First-principles data

Within B2GP-PLYP-D3(BJ)//ωB97X-D3(BJ), the gas-phase dissociative electron attachment e⁻ + TaF4(SMe) → TaF3(SMe) + F⁻ (remark: not checked against measurements) is found to have a thermochemical reaction threshold ΔE(0 K) of 2.64 eV.